| formula | symmetry | system | method | remark | result | experiment |
|---|---|---|---|---|---|---|
| SrY2Te4 | Cmcm, orthorhombic | Se-for-Te substitution (Se_Te) (next to 4 Y), 1 in 16 | evGW0@PBEsol | - | calculated largest energy gap near the Fermi level 1.249 eV; calculated highest occupied to lowest unoccupied eigenvalue gap 1.249 eV | - |
| BaSr2RhO5 (010) surface | Immm, orthorhombic | 8.9 Å film | DFT-PBEsol | - | E_vac − E_F 3.97 eV | - |
| Cr3Rh5 | Amm2 | - | SevenNet-l3i5 (machine-learned potential) | - | bulk modulus B_0 230 GPa | - |
| Zr12InAl3 | P4/mmm, tetragonal | neutral Zr-site vacancy (V_Zr) (site 3 of 5), 32-atom cell, from the pure elements | PET-OMAD-S (machine-learned potential) | - | E_f 2.11 eV | - |
| Ga2AlSb3 | P31m, trigonal | Sn-for-Sb substitution (Sn_Sb) (next to 4 Ga), 1 in 18 | DFT (r2SCAN) | - | unit-cell parameter a 7.503 Å; c lattice constant 7.144 Å; average distance from the impurity site to the 4 nearest atoms 2.619 Å; relative change in volume per atom -0.045 % | - |
| TlCdSb (010) surface | Pnma, orthorhombic | 7.4 Å film | hybrid DFT (HSE06) | - | calculated lowest direct band-gap energy E_dir 0.854 eV | - |
| AgCuAl4 (11-20) surface | P3m1, trigonal | 5.7 Å film | hybrid DFT (HSE06) | doubtful: the cells may differ in a second way, such as a distortion that only some of them made, so their differences needn't come from the stated change | density of states within about 0.2 eV of the Fermi energy 0.290 states/eV per atom | - |
| SiTe | R-3m | - | DFT (LDA) | - | cell volume per atom 24.1 A^3/atom | - |
| Fe2PtAl3 | P4/mmm, tetragonal | - | DFT-PBEsol | - | bulk modulus B_0 196 GPa | - |
| CoNi2Sn4 | R-3m, rhombohedral | Fe-for-Ni substitution (Fe_Ni), 1 in 8 | DFT-PBEsol | doubtful | total spin moment per cell 1.629 μ_B | - |
| NaCaClBr2 | Cmcm, orthorhombic | neutral Br-site vacancy (V_Br), 30-atom cell | HISS | - | calculated largest energy gap near the Fermi level 4.184 eV; calculated highest occupied to lowest unoccupied eigenvalue gap 0.915 eV; total spin moment per cell 1 μ_B; max. atomic spin moment m_s 0.069 μ_B | - |
| Ta3WMo8 | P1, triclinic | - | hybrid DFT (HSE06) | - | density of states within about 0.4 eV of the Fermi energy 0.371 states/eV per atom | - |
| RbGeSbBr6 | P312 | - | sX-LDA | - | calculated VBM–CBM gap 3.03 eV | - |
| Co6Ni5 | P-1, triclinic | - | DFT-PBEsol | - | density of states within about 0.4 eV of the Fermi energy 1.139 states/eV per atom; spin polarization near the Fermi level -63.37 %; max. atomic spin moment m_s 1.700 μ_B | - |
| FrNbOBr4 | C2 | neutral Br vacancy (site 1 of 2), 35-atom cell | DFT (r2SCAN) | - | average outward displacement of the defect's nearest neighbors 0.238 Å; largest displacement of a host atom 0.434 Å | - |
| Ba3MgLa3Se8 | R-3m, rhombohedral | neutral La-on-Ba antisite defect (La_Ba), 30-atom cell | AM05 | - | density of states within about 0.4 eV of the Fermi energy 0.275 states/eV per atom | - |
| CsCaMnCl6 (100) surface | C2, monoclinic | 13.8 Å film | DFT (LDA) | - | magnetic moment per atom 0.44 μB per atom | - |
| ZnGeN2 (110) surface | I-42d, tetragonal | 4.8 Å film | DFT (r2SCAN) | - | EA 4.32 eV | - |
| Sr6SiGeN6 | R3 | - | DFT-PBEsol | - | ΔE_f -0.86 eV atom⁻¹ | - |
| NbCu2Zn3 (110) surface | P4/mmm, tetragonal | 4.0 Å film | hybrid DFT (HSE06) | doubtful: it includes the strain energy of another functional's geometry | surface energy 1.44 J/m^2 | - |
| MgY3Ir2 | P4/mmm | (101) surface, 9.9 Å film | HSE03 | doubtful: it includes the strain energy of another functional's geometry | surface energy 1.44 J/m^2 | - |
| Au8Ag3 | - | film, in (100) orientation,, about 13 Å thick ({510} on the underlying cubic axes) | DFT-PBEsol | - | density of states within about 0.2 eV of the Fermi energy 0.275 states/eV per atom | - |
| InBiO4 | Cmmm | S substituting for O (next to 2 Bi and 1 In), 1 in 16 | DFT (LDA) | doubtful: it includes the strain energy of another functional's geometry | substitution energy E_sub 2.72 eV | - |
| Ca3Pd7Ag2 | C2/m | neutral Ag interstitial, 36-atom cell | DFT-PBEsol | doubtful: it relaxed to a cell whose proportions differ from the given one's by over 8% | density of states within about 0.4 eV of the Fermi energy 0.456 states/eV per atom | - |
| Bi2Te3SeCl8 | P1, triclinic | - | rev-vdW-DF2 | - | ΔE_f -0.76 eV atom⁻¹ | - |
| chalcopyrite AgAlTe2 | - | - | hybrid DFT (HSE06) | - | calculated largest energy gap near the Fermi level 2.088 eV; calculated highest occupied to lowest unoccupied eigenvalue gap 2.088 eV | band gap 2.2 eV (chalcopyrite) |
| Y8Ge5S | I-4, tetragonal | neutral Ge-site vacancy (V_Ge) (site 2 of 2), 28-atom cell | DFT (r2SCAN) | - | average outward displacement of the defect's nearest neighbors 0.003 Å; largest displacement of a host atom 0.479 Å | - |
| BiGaSnTe | R3m, rhombohedral | neutral Bi-site vacancy (V_Bi), 28-atom cell | r2SCAN+D3(BJ) | - | density of states within about 0.4 eV of the Fermi energy 0.172 states/eV per atom | - |
| Ba4Cu3O6Se | Im-3m, cubic | neutral native O interstitial (O_i), 28-atom cell | r2SCAN+D3(BJ)-ATM | - | density of states within about 0.4 eV of the Fermi energy 0.149 states/eV per atom | - |
| Hf2TiSnS8 | P3m1, trigonal | neutral Ti-on-Hf antisite defect (Ti_Hf) (site 1 of 2), 36-atom cell | M08-HX | - | calculated largest energy gap near the Fermi level 3.886 eV; calculated highest occupied to lowest unoccupied eigenvalue gap 3.886 eV | - |
| ZrIn3 | I4/mmm, tetragonal | neutral Zr-site vacancy (V_Zr), 36-atom cell | HISS | - | density of states within about 0.4 eV of the Fermi energy 0.307 states/eV per atom | - |
| MnFe2Ni2 (110) surface | P4/mmm, tetragonal | 6.9 Å film | DFT-PBEsol | doubtful | surface energy 2.91 J/m^2 | - |